First-principles data

an O vacancy near the amorphous Al$_2$O$_3$/β-Ga$_2$O$_3$(-201) interface (5.0 Å into the a-Al$_2$O$_3$ from interface 1) was studied in HSE06 (remark: one site in one model; a metastable level; this method missed its lab check), where its defect transition energy (+1/0) measured upward from the top of the β-Ga$_2$O$_3$ valence band equals 4.06 eV.